compound	system	theory	remark	direct multiphonon hole capture cross-section at 300 K, charge state +2 [cm²]
baddeleyite-type hafnium oxide	Re incorporated on the Hf sublattice (Re_Hf), net spin moment: 0 μB for charge +3, 1 μB for charge +2	DD-r2SCAN + one-dimensional multiphonon theory with HSE06 coupling	the host also self-traps holes; the repulsion is overstated; such values missed their lab check badly, and real capture can be far faster	3.8e-24